Calculated properties

compound  space group  system  functional  remark  result  lab value
CuAgHgSnSe4  I-4, No. 82  -  r2SCAN  -  highest zone-center phonon frequency of the computed cell 224.0 cm⁻¹; alloy formation enthalpy from the I-42m parent compounds Cu2HgSnSe4 and Ag2HgSnSe4 -2.237 meV/atom  -
Au7Cu  Fmmm, No. 69  -  PBEsol  -  DOS near E_F (about ±0.2 eV) 0.278 states/eV per atom; modulus of rigidity (Hill average) 23.81 GPa; VRH-averaged elastic modulus E 68.30 GPa; Poisson's ratio (Hill) 0.434; speed of sound (longitudinal, polycrystalline) 3.348 km/s; transverse sound velocity v_t of the polycrystalline aggregate 1.142 km/s  -
Zn2Si  Fm-3m, No. 225  +2% biaxial strain in the (001) plane, other dimensions held  HSE12s  -  min. optical phonon freq. at Γ (imag. as negative) 126.5 cm⁻¹  -
marcasite-type FeSe2  Pnnm, No. 58  at 4 GPa  TPSSh  -  theoretical band-gap energy 1.37 eV  FeSe2 (Pnnm) at ambient pressure: band gap = 0.9 eV
WRu2Zn  P4/mmm  -  vdW-DF3-opt1  -  formation energy per atom -0.08 eV per atom  -
K2NaH2F  Cm  -  r2SCAN  without LO-TO splitting  highest-frequency Γ mode without LO–TO splitting 912 cm⁻¹  -
La3LuLi4O4  I4mm, No. 107  -  PBEsol  -  formation energy per atom -1.89 eV per atom  -
NbMoRhAl  P4mm, No. 99  -  PET-MAD-S 1.6 (machine-learned potential)  -  volume per atom 15.5 Å³/atom  -
CaNi3ZnAl  P2/m, No. 10  -1.5% uniaxial strain along [100]  r2SCAN  -  d_max from Zn to its first coordination shell 2.597 Å; average transverse strain 0.439 %  -
Hf2WAl3  R-3m, No. 166  -  SevenNet-l3i5 (machine-learned potential)  without LO-TO splitting  highest-frequency Γ mode without LO–TO splitting 502 cm⁻¹  -
NiAg5  Cmmm, No. 65  +0.75% biaxial strain in the (001) plane  PBEsol  -  min. optical phonon freq. at Γ (imag. as negative) 95.30 cm⁻¹  -
MnSnTaS6  P3m1, No. 156  -  rVV10  -  magnetic moment per atom 0.33 μ_B/atom  -